Computed values

At the r2SCAN level, PbZrMo2S6 (P63/m) shows a volume per atom of 21.9 Å³/atom.
At the r2SCAN level, MgNi$_2$ (111) (Fd$\bar{3}$m) shows a work function of 3.43 eV.